DFT results

formula, space group, case, method, result, experiment
PdGa2Te4, "I4/m, #87", (112) facet, DFT (r2SCAN), surface energy 0.40 J/m², -
Cs3AgZnGaSb3, "P-62c, #190", -, HSE06+D3, formation energy -0.41 eV per atom, -
ZnGa2SiN4, "I-42m, #121", (102) facet, DFT (r2SCAN), ionization energy 5.63 eV, -
Ba9Sn5Br16, R-3m, -, DFT (r2SCAN), magnetic moment 0.00 μB per atom, -
La2Ge3Te5Se5, "Pmn2_1, #31", "wavelength: 633, thickness: 10", DFT (r2SCAN), yellowness b* -3; chroma C* 3; share of sunlight that a flat surface absorbs 49 %; transmittance of daylight through a film 10 nm thick 51 %; width of the hyperbolic range of photon energy 1.51 eV; contrast of the reflectance between polarisations at 633 nm 18 points, -
CsCu2NbTe4, "C2, #5", -, r2SCAN+rVV10, volume 31.8 Å³ per atom, -
Na2BaGa2O2N2, "P4_2/m, #84", -, DFT (r2SCAN), magnetic moment 0.00 μB per atom, -
CoNi3H6, "P1, #1", (100) facet, DFT (r2SCAN), surface energy 0.64 J/m², -
NaLaThRuAsO2Te, "P4/nmm, #129", -, anisotropic Eliashberg theory in r2SCAN, superconducting temperature by anisotropic Eliashberg theory in r2SCAN 2.3 K, -
MnNi4Be3, P4/mmm, -, DFT (r2SCAN), shear modulus 116 GPa; Young's modulus 288 GPa, -
SnWMo2O8, "Cm, #8", -, DFT (r2SCAN), volume 11.3 Å³ per atom, -
Cd5P2I4, "P31m, #157", (10-12) facet, r2SCAN+rVV10, surface energy 0.33 J/m², -
Nd14Cu2P6S7, "Pmmm, #47", -, "r2SCAN, from the optical spectrum", plasma energy of the free electrons 3.56 eV, -
Ag4Zn, P213, -, DFT (r2SCAN), formation energy -0.01 eV per atom, -
TiAl7, P4/mmm, -, isotropic Eliashberg theory in PBEsol, superconducting temperature by isotropic Eliashberg theory 4.9 K, -
Be2PdSe3, P42/mmc, (101) surface, DFT (r2SCAN), surface energy 0.69 J/m², -
Pb3Sn, P63/m, -, r2SCAN+rVV10, magnetic moment 0.00 μB per atom, -
AgZn2BO4, "I-42m, #121", -, hybrid DFT (HSE06), computed least direct gap 3.11 eV, -
Ni2Al3Ge, "Pn-3m, #224", -, DFT (r2SCAN), formation energy -0.44 eV per atom, -
La12Sc7Ga12SbO48, "R-3, #148", -, DFT (r2SCAN), formation energy -3.13 eV per atom, -
BaMg2Sb2, "P-3m1, #164", -, DFT (r2SCAN), density 4.39 g/cm³; energy above competing phases -112 meV/atom; cohesive energy 3.07 eV/atom, "density 4.47 g/cm³ (Al2CaSi2 type, X-ray density)"
Ti3C2Se, "P6_3/mmc, #194", -, isotropic Eliashberg theory in r2SCAN, superconducting temperature by isotropic Eliashberg theory in r2SCAN 0.0 K, -
LiZr2RhIrCuSn2, "R3m, #160", -, r2SCAN+rVV10, formation energy -0.71 eV per atom, -
BaPbHf2Se2S4, Pmn21, -, HSEsol, magnetic moment 0.00 μB per atom, -